Computed values

r2SCAN+rVV10 gives MgGaAlSnAs4 (#7) a crystal density of 4.51 g/cm^3, an E_compound − E_competing phases of 18 meV/atom and a cohesive energy Ec of 3.48 eV/atom.
r2SCAN+U predicts that NiFe3O6 (#4) has a crystal density of 5.37 g/cm^3 and an E_compound − E_competing phases of 64 meV/atom.
r2SCAN+rVV10 gives Ga2C2ON4 (#148) a crystal density of 4.08 g/cm^3, an E_compound − E_competing phases of 252 meV/atom and a cohesive energy Ec of 5.21 eV/atom.
r2SCAN predicts that Mn6Pd5Al7 (#189) has a crystal density of 6.49 g/cm^3, an E_compound − E_competing phases of 64 meV/atom, a cohesive energy Ec of 4.14 eV/atom and a density of states at the Fermi level of 0.36 per eV per atom.
r2SCAN gives Zn2TiMoN4 (#6) a crystal density of 6.44 g/cm^3, a cohesive energy Ec of 4.67 eV/atom and a density of states at the Fermi level of 0.106 per eV per atom.
r2SCAN gives La3O4 (R-3m) a crystal density of 6.45 g/cm^3, an E_compound − E_competing phases of 16 meV/atom, a cohesive energy Ec of 6.80 eV/atom and a density of states at the Fermi level of 0.10 per eV per atom.
r2SCAN+rVV10 gives Mg2CrBi (#99) a crystal density of 5.96 g/cm^3, an E_compound − E_competing phases of 64 meV/atom, a cohesive energy Ec of 2.61 eV/atom and a density of states at the Fermi level of 0.23 per eV per atom.
r2SCAN+rVV10 predicts that MnPt2AsF3 (#74) has a crystal density of 8.62 g/cm^3, an E_compound − E_competing phases of 67 meV/atom, a cohesive energy Ec of 4.77 eV/atom and a density of states at the Fermi level of 0.26 per eV per atom.
PBEsol gives Sc3MnC4 (#71) a crystal density of 4.53 g/cm^3, an E_compound − E_competing phases of -13 meV/atom and a density of states at the Fermi level of 0.30 per eV per atom.
r2SCAN gives Mg3MoN4 (P-1) a crystal density of 4.55 g/cm^3, an E_compound − E_competing phases of 95 meV/atom and a cohesive energy Ec of 4.65 eV/atom.
r2SCAN gives PtSi2O6 (#2) a crystal density of 4.68 g/cm^3, an E_compound − E_competing phases of 40 meV/atom and a cohesive energy Ec of 5.74 eV/atom.
r2SCAN+rVV10 gives V3Se5 (P21/m) a crystal density of 5.55 g/cm^3, an E_compound − E_competing phases of 62 meV/atom and a cohesive energy Ec of 4.44 eV/atom.
r2SCAN gives Sr2AlIrS5 (P2/c) a crystal density of 4.26 g/cm^3, an E_compound − E_competing phases of 79 meV/atom and a cohesive energy Ec of 4.77 eV/atom.
r2SCANh gives CaYAl2Ta4O12 (Pmmm) a crystal density of 8.03 g/cm^3.
r2SCAN+U predicts that LiV2O2F2 (#109) has a crystal density of 3.79 g/cm^3 and an E_compound − E_competing phases of 113 meV/atom.
r2SCAN+U+rVV10 gives Ga2SnVO4 (#1) a crystal density of 6.12 g/cm^3, an E_compound − E_competing phases of 64 meV/atom and a density of states at the Fermi level of 0.09 per eV per atom.
r2SCAN+rVV10 predicts that CoTi2Te5 (P63/mmc) has a crystal density of 6.24 g/cm^3, an E_compound − E_competing phases of 134 meV/atom, a cohesive energy Ec of 3.94 eV/atom and a density of states at the Fermi level of 0.58 per eV per atom.
r2SCAN+rVV10 gives NaNdO2 (#141) a crystal density of 5.44 g/cm^3.
r2SCAN predicts that Ir2B (#194) has a crystal density of 18.48 g/cm^3, a cohesive energy Ec of 6.97 eV/atom and a density of states at the Fermi level of 0.604 per eV per atom.
r2SCAN gives ordered Ge0.25Si0.75 (#187) a crystal density of 3.14 g/cm^3, an E_compound − E_competing phases of 21 meV/atom and a cohesive energy Ec of 4.45 eV/atom.
r2SCAN+U gives Mo3O8 (#14) a crystal density of 3.96 g/cm^3 and an E_compound − E_competing phases of 32 meV/atom.
r2SCAN+U gives Fe2GaO4 (P41) a crystal density of 5.48 g/cm^3 and an E_compound − E_competing phases of 9 meV/atom.
r2SCAN+U predicts that SrGdMnFeO6 (#4) has a crystal density of 6.61 g/cm^3 and an E_compound − E_competing phases of -3 meV/atom.
PBEsol predicts that NiPd6Te (#225) has a crystal density of 11.51 g/cm^3, an E_compound − E_competing phases of 94 meV/atom and a density of states at the Fermi level of 1.42 per eV per atom.
rev-vdW-DF2 gives Na2Sn2Se3 (#15) a crystal density of 4.41 g/cm^3 and an E_compound − E_competing phases of 35 meV/atom.
r2SCAN predicts that Mn2TiO6 (P42/mnm) has a crystal density of 4.88 g/cm^3, an E_compound − E_competing phases of 18 meV/atom and a cohesive energy Ec of 5.56 eV/atom.
r2SCAN+rVV10 predicts that WOI2 (C2/m) has a crystal density of 6.60 g/cm^3, an E_compound − E_competing phases of 62 meV/atom and a cohesive energy Ec of 4.41 eV/atom.
r2SCAN+rVV10 gives Ba2GeTe2Se2 (#11) a crystal density of 5.32 g/cm^3, an E_compound − E_competing phases of -10 meV/atom and a cohesive energy Ec of 4.14 eV/atom.
r2SCAN predicts that W7Ge3 (#129) has a crystal density of 16.18 g/cm^3, an E_compound − E_competing phases of 76 meV/atom, a cohesive energy Ec of 6.67 eV/atom and a density of states at the Fermi level of 0.28 per eV per atom.
r2SCAN+rVV10 gives YC (#187) a crystal density of 5.15 g/cm^3, an E_compound − E_competing phases of 299 meV/atom, a cohesive energy Ec of 6.20 eV/atom and a density of states at the Fermi level of 0.50 per eV per atom.
r2SCAN gives Ba3O2(O2) (#12) a crystal density of 5.79 g/cm^3, an E_compound − E_competing phases of 14 meV/atom and a cohesive energy Ec of 4.95 eV/atom.
r2SCAN gives Nb2Fe3Sn (#194) a crystal density of 8.59 g/cm^3, an E_compound − E_competing phases of 58 meV/atom, a cohesive energy Ec of 5.07 eV/atom and a density of states at the Fermi level of 0.65 per eV per atom.